First-principles data

gas-phase dissociative ionization e⁻ + SiHEt3 → SiEt3⁺ + H + 2 e⁻ by ωB97M-V//ωB97X-D3(BJ) (remark: not checked against measurements) => thermochemical threshold at 0 K 9.89 eV
MgO [Fm-3m], Os on Mg's site, in its lowest form at each charge by hybrid DFT (HSE06) (remark: the supercell may bias an open shell's anisotropy; not checked against measurements) => min. slope of formation energy vs. (001) biaxial tensile strain across orientational variants of the defect, q = +2, E_F = VBM -84 meV/%, maximum dE_f/dε over defect orientations for biaxial tensile strain in the (001) plane, q = +2, E_F at the VBM -68 meV/%, rate of change of the formation energy with uniaxial-stress tensile strain along [110], q = +2, Fermi energy at the valence band edge, lowest value over orientations -40 meV/%, upper limit over orientations of the formation energy vs. tensile strain slope, uniaxial stress along [110], charge +2, Fermi energy at the valence band edge -32 meV/%
bare (101̄0) face of AlN, W atom (bonded to 6 F, and to N of the surface) of intact adsorbed WF6, surface coverage 1.08 nm⁻² by r2SCAN+rVV10 (remark: partly dissociated, with a bond stretched by over 18%; at best metastable, as a reacted form is lower) => shortest W-F bond distance 1.82 Å, W-F bond length (max) 2.20 Å, W–N bond length to the surface 1.86 Å, z coordinate relative to the highest non-hydrogen atom of the slab without adsorbate 2.0 Å
first transition state in the aqueous cleavage of the In-Sb bond of In(OH)2(H2O)-SbH2 (a cluster model of InSb) by acid hydrolysis with H3O⁺, 3 further explicit waters, etchant at 1 mol/L, hydrolysis; at this point: 3 H transfers by B3LYP-D4/C-PCM => In-Sb bond distance (bond to the leaving group) 2.768 Å, absolute value of the imaginary frequency 915 cm-1
amorphous mixed oxide of indium, gallium and zinc in the atomic proportions 2:1:3, Ga atom (neighbours O at 1.81, 1.84 and 1.86 Å; nearest metal Zn at 2.86 Å; 3.67 Å from the defect) with the most spin in its sphere at an O vacancy holding one H (charge 0; as H on metal; the missing O was bonded to 1 In and 3 Zn; nearest metals Zn at 1.9 Å, Zn at 2.2 Å, In at 2.2 Å, Zn at 2.4 Å and Zn at 3.2 Å) by HSE06 on r2SCAN geometries (remark: a learned potential made the glass; it may ionize in a larger cell; this form is never the stable one in HSE06) => atomic s spin population ρ_s in the PAW sphere 0.084 electrons, p contribution to the atom's net spin in its projector augmented-wave (PAW) sphere 0.093 electrons, d-orbital spin population in the atom's PAW sphere 0.018 electrons
c-boron phosphide, boron-site magnesium (Mg_B), net charge -1 e by DFT (r2SCAN) => distance between Mg and its 4 nearest P neighbours 2.27 Å, stretching force constant between magnesium and each of its 4 nearest phosphorus atoms 12.2 eV/Å²
α-quartz silica, missing oxygen atom adjacent to silicon-site arsenic (v_O–As_Si), charge 0, spin 1/2, about C1 symmetry, nucleus: As with 3 O at 1.77 to 1.78 Å, part of the defect, 2.93 Å from the atom with the most spin by hybrid DFT (HSE06) (remark: the isotropic part lacks core polarization; in a test radical the isotropic part was over 25% off the all-electron value) => isotropic hyperfine coupling to arsenic-75 1700 MHz, ⁷⁵As anisotropic hyperfine constant b (A∥ = a + 2b) 43.4 MHz
O on N's site in a stack of monoclinic HfO2(010) between TiN(001) electrodes with 7.5 more O per nm², N = 9.4×10¹³ cm⁻², inside the electrode at 4.4 Å from interface 1, first shell of 6 Ti by DFT (PBEsol) (remark: one site in one model) => Bader charge on O -1.36 e